Within a mean-field microkinetic model on rev-vdW-DF2 (worse than guessing on published processes), the Mo(N(CH$_{3}$)$_{2}$)4/purge/SiH$_{4}$/purge sequence for thermal ALD of Mo on Mo(110) (doses: 10 Pa for 2 s then 100 Pa for 10 s, with 5 s purges) (remark: this model missed its lab check; the model has no sink for the precursor's carbon, so any that stays limits growth; saturation is unsure, as dense layers rebuild the surface; no growth of Mo, with solid Si favoured; that may be false, as this functional puts deposition too far uphill) is found to have a net areal density of Mo atoms added per cycle at 200 °C of 0.00 atoms/nm², a net areal density of Mo atoms added per cycle at 300 °C of 0.00 atoms/nm² and a net areal density of Mo atoms added per cycle at 400 °C of 0.00 atoms/nm².
Within a mean-field microkinetic model on r2SCAN+rVV10//rev-vdW-DF2 (worse than guessing on published processes), thermal AB-cycle ALD of Mo$_{3}$Si (A = MoOCl$_{4}$, B = SiH$_{3}$CH$_{3}$) on Si-terminated Mo$_{3}$Si(110) (doses: 10 Pa for 2 s then 100 Pa for 10 s, with 5 s purges) (remark: this model missed its lab check; some by-products' volatility is assumed; saturation is unsure, as dense layers rebuild the surface; no growth of Mo3Si, with solid C favoured; that may be false, as this functional puts deposition too far uphill; not yet steady) is found to have a net areal density of Mo atoms added per cycle at 200 °C of 0.00 atoms/nm² and a net areal density of Si atoms added per cycle at 200 °C of 0.0054 atoms/nm².